Simulation summary

[TASK] CaHfPb2O6 in P4mm (remark: doubtful): orientationally averaged effective hole mass (harmonic average) = 1.775 m0
[PET-MAD-S 1.6 (machine-learned potential)] V2CoIrSi2 in P-4m2: cell volume per atom = 14.4 Å3/atom
[HSE06+D3] α-CF4 in C2/c (remark: doubtful: the pseudopotential, basis or grid may have caused an error): calculated E_g = 11.85 eV
[HSE06] Mg3S2Se in Cc: cell volume per atom = 23.8 Å3/atom
[PBEsol] USn in P4/mmm: bulk modulus = 72 GPa
[PBEsol] CaLaIrZn in Amm2: polycrystalline transverse sound velocity = 1.863 km s⁻¹, Debye temperature (elastic) = 216.2 K
[MACE-MPA-0+D3(BJ) (machine-learned potential)] MgSn3O4 in P4mm (remark: without LO-TO splitting): maximum zone-center phonon frequency (no LO-TO splitting) = 612 1/cm
[TASK] GaAl4AsSb4 in Imm2, pressure: 3 GPa: orientationally averaged effective hole mass (harmonic average) = 0.231 m0
[HSE06] SrScS2 in R-3m: lowest optical phonon frequency at Γ (imaginary shown as negative) = 145.5 1/cm
[rVV10] CoRu2Sb in Fm-3m, under biaxial strain of +1% in the (111) plane: magnetization M = 0.64 μB/atom
[PBEsol] iridium disulfide (IrS2) in P42/mnm: formation energy = -0.27 eV atom⁻¹ [observed: IrS2 (Pnma): formation enthalpy -138 kJ/mol]
[rigid-ion Morse (force field)] Ba2TiGeO6 in P4/mmm: bulk modulus = 175 GPa